First-principles data

- aluminum selenide Al2Se3 [Cc, #9], O_Se defect, site 4a at 0.14 0.42 0.36: r2SCAN+rVV10 with HSE06 band edges (remark: further charges may be stable) number of singly occupied orbitals in the +1 charge state 1, number of singly occupied orbitals in the 0 charge state 0.00, number of singly occupied orbitals in the -2 charge state 0.00
- In2GeS4 [C2/m, #12], (110) slab, terminated by half a layer of Ge over S, from the bulk band edges: HSE06 ionisation energy 5.39 eV